{"formula": "Mg2SrN2", "sg": "P-3m1", "case": "(11-20) surface, film 3.6 angstroms in thickness", "xc": "PBE0@PBE", "calculated energy gap [eV]": 2.1}